Simulation summary

formula, system, functional, "min. Ta-Co interatomic distance, d_min [Å]", "min. Ta-Si interatomic distance, d_min [Å]", extra boundary-normal displacement of the grains compared with the clean boundary (positive = expansion) [Å]
fluorite CoSi2 Σ11 (113)[1-10] symmetric tilt boundary with Ta replacing Si, 2.13 solute atoms per nm², DFT (r2SCAN), 2.37, 2.63, 0.08